First-principles data

We ran LDA on Pt2Se3Te (space group #156) (at 0.5 GPa) and found that its density of states N(E) averaged over approximately EF ± 0.2 eV is 0.314 states/eV per atom.

When LaV2Si2C (space group #123) is calculated with r2SCAN+SOC, the density of states N(E) averaged over approximately EF ± 0.2 eV is 0.581 states/eV per atom.